Simulation summary

| Formula | Symmetry | Case | Method | Remark | Result |
|---|---|---|---|---|---|
| Pca2_1 Hf₀.₅Zr₀.₅O₂:(La,Ga) with 3.12% La and 3.12% Ga on the cation sublattice and 1.56% charge-compensating V_O on the O sublattice | - | stress-free, one quasi-random Hf15Zr15LaGaO63 cell, uniform polarization reversal with oxygen crossing the cation planes, through Pbcm | HSE06 on r2SCAN+rVV10 geometries | - | calculated band gap (at the transition state) 5.12 eV |
| the gas-phase dissociation PCl2(SH) → PCl(SH) + Cl | - | - | CCSD(T)//ωB97X-D3(BJ) | not checked against measurements | bond dissociation energy at 0 K 3.20 eV |
| clean Ru(0001) | - | reaction Hf(NMe2)4 → Hf(NMe2)3* + NMe2* (Hf(NMe2)4 = tetrakis(dimethylamido)hafnium) at a full inhibitor layer of chlorotrimethylsilane (bound by SiMe3Cl → SiC3H8Cl* + ½ H2; 1.9 per nm²), 1.57 nm² cell | r2SCAN+rVV10 | an unconfirmed saddle; other bonds change too; the inhibitors move aside, over an unknown barrier | reacting Hf-N distance at the transition state 2.68 Å; reacting Hf-Ru distance at the transition state 3.20 Å; reacting N-Ru distance at the transition state 2.17 Å |
| hafnium zirconate | Pc | Ta-H pair (Ta_Hf–Hᵢ), polar orthorhombic phase, Hf and Zr in alternate (001) planes, charge -2, C1 symmetry, local vibrational mode: the 3rd highest of 3 | PBEsol at r2SCAN's lattice | - | harmonic wavenumber 806 cm-1 |
| an O vacancy with added F near the interface of amorphous SiO2 on amorphous InGaZnO4 (model 2) | - | 5.7 Å into the amorphous SiO2 from interface 2 | HISS | one site in one model; shallow levels aren't counted | stable charge across the gap of amorphous InGaZnO4 1 e |
| Zr3Cu4Si2 | P-62m | r2SCAN structure | HSE06 + Boltzmann transport with a constant mean free path | the same calculation in r2SCAN missed its lab check | apparent carrier density from the size of the mean Hall coefficient at 295 K 0.788 ×10²² cm⁻³; Hall mobility at 295 K per nm of mean free path 2.53 cm²/(V s) |
| half-monolayer (2×1) phase of O in triply coordinated sites on Mo(110) | - | N atom (bonded to O, and to 3 Mo of the surface) of intact adsorbed NO, coverage 0.89 per nm² | RPBE ΔSCF on r2SCAN+rVV10 geometries | not checked against measurements; a bond of the surface opens | core-level N 1s binding-energy shift (relative to N bonded to 3 H in gaseous NH3, after adding the adsorbate-free surface's work function) -2.32 eV |
| step in which adsorbed Al(C₂H₅)₃Cl and adsorbed Ta(CH₃)₃Cl react to give adsorbed Ta(C₂H₅)(CH₃)₃Cl and adsorbed Al(C₂H₅)₂Cl on Al-terminated Al₃Ta(110) | - | - | harmonic transition-state theory on rev-vdW-DF2 | this method missed its lab check on barriers; the barrier may be too low, as DFT didn't follow the whole path; a much lower path may exist; an earlier saddle may be higher | log10 of the forward rate constant in s⁻¹ (200 °C, per site at unit coverages) -8.6; log10 of the forward rate constant in s⁻¹ (300 °C, per site at unit coverages) -5.0; log10 of the forward rate constant in s⁻¹ (400 °C, per site at unit coverages) -2.4; log10 of the backward rate constant in s⁻¹ (300 °C, per site at unit coverages) 0.2 |
| amorphous In-Ga-Zn-O (In:Ga:Zn = 2:1:2) | - | O atom (bonded to 3 In and 1 Ga; 3.12 Å from the defect) at an O vacancy (charge 0; the missing O was bonded to 3 In and 1 Ga; nearest metals Ga at 1.8 Å, In at 2.0 Å, In at 2.4 Å, In at 2.5 Å and Ga at 3.5 Å) | LAK on r2SCAN geometries | such values missed their lab check; a learned potential made the glass | quadrupole coupling C_Q of ¹⁷O -2.35 MHz |
| an adlayer of CN on Rh(211) | - | 1.07 nm² cell | r2SCAN+rVV10//rev-vdW-DF2 | the surface itself rearranges; may be far too high, as forms that rebuild the surface were set aside; the slab's lower magnetic state isn't used | mean formation energy per adsorbate (12.2 per nm², against CH4(g), NH3(g) and H2(g)) 2.90 eV |
| a-GaZnO (Ga:Zn = 1:5) | - | Zn atom (neighbours O at 1.97, 1.99, 2.02, 2.13 and 2.25 Å; nearest metal Zn at 2.94 Å; 4.89 Å from the defect) at interstitial H (charge 0; as H on metal; nearest metals Zn at 1.7 Å, Zn at 1.8 Å, Zn at 3.0 Å, Zn at 3.1 Å and Zn at 3.3 Å) | HSE06 on r2SCAN geometries | a learned potential made the glass; this form is never the stable one in HSE06 | net s spin on the atom (in its PAW sphere) -0.002 electrons; net p spin on the atom (in its PAW sphere) 0.000 electrons; net d spin on the atom (in its PAW sphere) 0.007 electrons |
| BaNiSn3 | I4mm | r2SCAN structure | HSE06 | - | product ρλ of resistivity and mean free path (constant mean free path, along a) 17.3 ×10⁻¹⁶ Ω m²; product ρλ of resistivity and mean free path (constant mean free path, along c) 26.3 ×10⁻¹⁶ Ω m²; product ρλ of resistivity and mean free path (constant mean free path, from the conductivity's mean over directions) 19.5 ×10⁻¹⁶ Ω m² |
| cobalt monoaluminide | Pm-3m | diffusion of interstitial O, at the highest saddle for diffusion in three dimensions, O next to 2 Al and 4 Co | r2SCAN | run without spin, though r2SCAN would give the crystal moments | shortest O-Al distance 1.73 Å; shortest O-Co distance 2.01 Å; distance of O from the nearest ideal Al site 1.41 Å; length of O's hop 1.99 Å |
| IrAl | Pm-3m | freestanding 1.06-nm-thick (110)-oriented thin film, 5 atomic layers, with 7.9 N atoms/nm² adsorbed in an ordered layer on the top face, 300 K, current along [1-10] | RPBE on rescaled r2SCAN geometries | not checked against measurements | ballistic conductance per width (Fermi level shifted by -0.2 eV) 7.36 G₀/nm; ballistic conductance per width (Fermi level shifted by -0.1 eV) 6.69 G₀/nm; ballistic conductance per width (Fermi level shifted by +0.1 eV) 5.01 G₀/nm; ballistic conductance per width (Fermi level shifted by +0.2 eV) 4.51 G₀/nm |
| NEt3 adsorbed on α-cristobalite SiO2(101) with 2.4 OSiMe3 and 2.4 OH per nm² | - | coverage 0.61 per nm², intact | HSE06-D3//r2SCAN+rVV10 | not checked against measurements; distant slab atoms move, so it may depend on the cell's size; one of several forms of this termination | adsorption energy (negative if bound) -0.55 eV |
| a-InGaO (In:Ga = 1:2) | - | Ga atom (bonded to 6 O; 3.60 Å from the defect) at interstitial H (charge +1; as a hydroxyl; nearest metals Ga at 2.4 Å, In at 2.5 Å, Ga at 2.6 Å, In at 2.7 Å and Ga at 2.8 Å) | HSE06 on r2SCAN geometries | such values missed their lab check; a learned potential made the glass | quadrupole coupling C_Q of ⁷¹Ga -26.6 MHz |
| gas-phase DEA channel NbO₂(OH) + e⁻ → NbO₂⁻ + OH | - | - | CCSD(T)//ωB97X-D3(BJ) | not checked against measurements; some of this molecule's thresholds have a large triples correction | thermochemical threshold energy at 0 K 3.08 eV |
| wurtzite gallium mononitride | - | B-vacancy pair (B_Ga–Va_Ga), charge 0, spin 3/2, about C1 symmetry, nucleus: Ga with 4 N at 1.92 to 1.95 Å, 5.44 Å from the atom with the most spin | HSE06 | the isotropic part lacks core polarization | isotropic ⁶⁹Ga hyperfine coupling a -34.1 MHz; axial ⁶⁹Ga hyperfine coupling b (A∥ = a + 2b) -0.25 MHz |
| a-InGaZnO₄ (cooling rate 3 K/ps) | - | Ga atom (bonded to 4 O; 2.99 Å from the defect) at an O vacancy holding one H (charge -1; as H on metal; the missing O was bonded to 2 In and 1 Zn; nearest metals In at 1.8 Å, In at 1.8 Å, Zn at 2.0 Å, Ga at 3.0 Å and Ga at 3.4 Å) | LAK on r2SCAN geometries | such values missed their lab check; a learned potential made the glass; metals trap two of the electrons, and in HSE06 such forms are almost never as stable as charge +1; the sign means little, as η is near 1 | quadrupole coupling C_Q of ⁷¹Ga 17.0 MHz |
| Ru(chd)(CO) adsorbed on Al-terminated RuAl(100) | - | chd: 1,3-cyclohexadiene | optB88-vdW//rev-vdW-DF2 | the same calculation in rev-vdW-DF2 missed its lab check | formation energy (against Ru(s), CH4(g), H2O(g) and H2(g)) 6.00 eV |
| aqueous-phase [MnF₃(H₂O)₃]− | - | distorted octahedral, sextet | ωB97M-V/SMD//B3LYP-D4 with no outer waters | - | HOMO energy -8.829 eV; LUMO energy (may be a diffuse state) 0.718 eV; continuum solvation energy -346.0 kJ/mol; dipole moment (about the center of mass) 12.84 D |
| amorphous In-Ga-Zn-O (In:Ga:Zn = 1:2:1) | - | Ga atom (bonded to 5 O; to 6 O without the defect; 2.11 Å from the defect) at an O vacancy (charge +2; the missing O was bonded to 1 In and 2 Ga; nearest metals Ga at 2.1 Å, In at 2.4 Å, Ga at 2.5 Å, Ga at 3.2 Å and Ga at 3.4 Å) | r2SCAN | not checked against measurements; a learned potential made the glass; without the cell's charged background, about 0.2 eV higher per unit of positive charge; with the core hole its sign may differ | initial-state Ga 1s binding-energy shift (relative to its element's mean in the defect-free film) 0.24 eV; initial-state Ga 1s binding-energy shift (relative to the same atom without the defect) 0.73 eV |
| a-InGaO (In:Ga = 1:5) | - | Ga atom (bonded to 5 O at 1.90 to 1.98 Å), defect-free, quenched sample 2 | r2SCAN | such values missed their lab check; a learned potential made the glass | quadrupole coupling C_Q of ⁷¹Ga 22.8 MHz; field-gradient asymmetry η 0.55 |
| lanthanum sesquioxide | P-3m1 | A-type structure, in shear on (11-20) along [0001], other stresses relaxed | r2SCAN | the indices depend on the axes' setting, which may be turned 180° about c from the usual one | volume change (at 1.4% shear strain) 0.0 %; volume change (at 3.5% shear strain) 0.2 %; volume change (at 7% shear strain) 0.8 %; volume change (at 10.5% shear strain) 1.8 %; volume change (at 14% shear strain) 3.0 %; volume change (at 17.5% shear strain) 4.4 % |